First-principles data

At the DFT-LDA level, trigonal tantalum molybdenum nitride (TaMoN2) (P-3m1, No. 164) (keeping the VMoN2 lattice) shows a density of states within about 0.2 eV of the Fermi energy of 0.332 states/eV per atom and a mean Fermi velocity ⟨vF⟩ of 6.966 10⁵ m/s.
According to DFT (PBE), Ag3Ga3Sn2 (Pmm2) (at 2 GPa) has a density of states within about 0.2 eV of the Fermi energy of 0.388 states/eV per atom.
At the DFT (PBE) level, trigonal rubidium gold manganese chloride (Rb2AuMnCl6) (P-3m1, No. 164) (keeping the Cs2AuMnCl6 lattice) shows a density of states within about 0.2 eV of the Fermi energy of 0.537 states/eV per atom, a spin polarisation near the Fermi level of 78.23 % and a maximum spin magnetic moment on a single atom of 4.026 μB.
At the DFT (PBE) level, monoclinic Ag2Cu3NiSn2 intermetallic (Pm, No. 6) shows a density of states within about 0.2 eV of the Fermi energy of 0.374 states/eV per atom.
According to DFT (r2SCAN), orthorhombic titanium nitride bromide (Cmmm, No. 65) (under 6 GPa) has a density of states within about 0.2 eV of the Fermi energy of 0.237 states/eV per atom.
At the MS2 level, a two-dimensional (2D) nanosheet of zirconium ditelluride (uniaxially strained by -0.5% along a shortest lattice vector) shows a density of states within about 0.2 eV of the Fermi energy of 0.284 states/eV per atom.
According to DFT-LDA, orthorhombic lead silicide (Pb2Si) (Imm2, No. 44) (+0.75% axial strain in the [100] direction) has a density of states within about 0.2 eV of the Fermi energy of 0.206 states/eV per atom, a total energy per atom referenced to zero strain of 0.173 meV atom⁻¹ and an applied uniaxial stress (σ > 0 for tension) of 0.296 GPa.
At the DFT (PBEsol) level, cubic perovskite BaMoO3 (Pm-3m, No. 221) shows a density of states within about 0.2 eV of the Fermi energy of 0.392 states/eV per atom.
At the PBEsol+SOC level, a two-dimensional (2D) nanosheet of tantalum diselenide shows a density of states within about 0.2 eV of the Fermi energy of 0.740 states/eV per atom.
At the r2SCAN+rVV10 level, cubic Laves phase SrPd2 (Fd-3m, No. 227) shows a density of states within about 0.2 eV of the Fermi energy of 0.380 states/eV per atom.
At the DFT (PBE) level, tetragonal Sc2AgCu intermetallic (P4mm, No. 99) shows a density of states within about 0.2 eV of the Fermi energy of 1.314 states/eV per atom and a mean Fermi velocity ⟨vF⟩ of 1.669 10⁵ m/s.
According to DFT (PBEsol), trigonal Ru2RhPt intermetallic (P3m1, No. 156) (-1.2% axial strain in the [1-100] direction) (remark: doubtful: the k-mesh, or the interpolation on it, may be too coarse) has a density of states within about 0.2 eV of the Fermi energy of 1.202 states/eV per atom.
At the DFT (PBEsol) level, Hf3Zr (Pmm2) shows a density of states within about 0.2 eV of the Fermi energy of 0.826 states/eV per atom and a mean Fermi velocity ⟨vF⟩ of 3.274 10⁵ m/s.
At the RPBE+D3 level, cubic Li2LaIn intermetallic (Fm-3m, No. 225) shows a density of states within about 0.2 eV of the Fermi energy of 0.302 states/eV per atom and a mean Fermi velocity ⟨vF⟩ of 3.640 10⁵ m/s.
According to DFT (r2SCAN), tetragonal Re2CuGa intermetallic (P4/mmm, No. 123) has a density of states within about 0.2 eV of the Fermi energy of 0.688 states/eV per atom and a mean Fermi velocity ⟨vF⟩ of 4.978 10⁵ m/s.
According to DFT (PBEsol), tetragonal ytterbium tin tungsten oxide (YbSnWO6) (P4mm, No. 99) (remark: 4f levels left out) has a density of states within about 0.2 eV of the Fermi energy of 0.701 states/eV per atom.
At the DFT-LDA level, CrB-type calcium monosilicide shows a density of states within about 0.2 eV of the Fermi energy of 0.467 states/eV per atom.
At the LDA (VWN) level, cubic scandium cadmium carbide (ScCd3C) (Pm-3m, No. 221) shows a density of states within about 0.2 eV of the Fermi energy of 0.440 states/eV per atom.
At the PBEsol+SOC level, rhombohedral W2CSi (R-3m, No. 166) shows a density of states within about 0.2 eV of the Fermi energy of 0.499 states/eV per atom and a mean Fermi velocity ⟨vF⟩ of 4.855 10⁵ m/s.
According to optB86b-vdW, hexagonal AgBSi (P63/mmc, No. 194) has a density of states within about 0.2 eV of the Fermi energy of 0.155 states/eV per atom.
At the BLYP level, LiPd2Sn (Fm-3m) shows a density of states within about 0.2 eV of the Fermi energy of 0.425 states/eV per atom, a mean Fermi velocity ⟨vF⟩ of 8.306 10⁵ m/s, an isotropic shear modulus μ (Hill approximation) of 16.99 GPa, an E_Hill of 47.90 GPa, a C11 of 93.55 GPa and a C12 of 85.12 GPa.
At the DFT-LDA level, orthorhombic Au3Ag2In2Sn2 intermetallic (Imm2, No. 44) ((100) in-plane biaxial strain of -2.25%) shows a density of states within about 0.2 eV of the Fermi energy of 0.366 states/eV per atom.
At the SCAN level, B2 ruthenium aluminide (Pm-3m, No. 221) shows a density of states within about 0.2 eV of the Fermi energy of 0.749 states/eV per atom and a mean Fermi velocity ⟨vF⟩ of 5.905 10⁵ m/s.
According to DFT-LDA, trigonal ruthenium niobium nitride (RuNbN2) (P3m1, No. 156) (under 6 GPa) has a density of states within about 0.2 eV of the Fermi energy of 0.384 states/eV per atom and a mean Fermi velocity ⟨vF⟩ of 5.334 10⁵ m/s.
According to AM05, tetragonal Ti2Ag intermetallic (I4/mmm, No. 139) (keeping the Zr2Ag lattice) (remark: doubtful) has a density of states within about 0.2 eV of the Fermi energy of 0.660 states/eV per atom.
At the DFT (r2SCAN) level, tetragonal cupric sulfide (P42/mmc, No. 131) (+1.6% axial strain in the [100] direction) shows a density of states within about 0.2 eV of the Fermi energy of 0.379 states/eV per atom and a mean Fermi velocity ⟨vF⟩ of 6.407 10⁵ m/s.
According to DFT (PBE), tetragonal osmium technetium oxide (OsTcO6) (P4/mmm, No. 123) (+1% axial strain in the [001] direction) has a density of states within about 0.2 eV of the Fermi energy of 0.298 states/eV per atom.
At the rev-vdW-DF2 level, tetragonal CuFeOTe (P4/nmm, No. 129) ((001) in-plane biaxial strain of +2.4%) shows a density of states within about 0.2 eV of the Fermi energy of 0.947 states/eV per atom, a spin polarisation near the Fermi level of -53.37 %, a maximum spin magnetic moment on a single atom of 3.278 μB, a total energy per atom referenced to zero strain of 11.40 meV atom⁻¹ and a half-trace of the in-plane stress tensor (compression negative) of 4.115 GPa.
According to DFT (PBE), monoclinic titanium niobium tantalum carbide (TiNb2TaC4) (P2/m, No. 10) ((010) in-plane biaxial strain of -0.8%) has a density of states within about 0.2 eV of the Fermi energy of 0.352 states/eV per atom, a total energy per atom referenced to zero strain of 3.000 meV atom⁻¹ and a half-trace of the in-plane stress tensor (compression negative) of -5.182 GPa.
At the DFT-LDA level, Ti3PdSi4 (Pm) shows a density of states within about 0.2 eV of the Fermi energy of 0.693 states/eV per atom.
At the DFT (PBEsol) level, trigonal divanadium nitride (P-31m, No. 162) (keeping the Nb2N lattice) shows a density of states within about 0.2 eV of the Fermi energy of 0.931 states/eV per atom.
At the DFT (PBEsol) level, Fe6PtPd (P4/mmm) shows a density of states within about 0.2 eV of the Fermi energy of 1.136 states/eV per atom, a spin polarisation near the Fermi level of -49.98 % and a maximum spin magnetic moment on a single atom of 2.711 μB.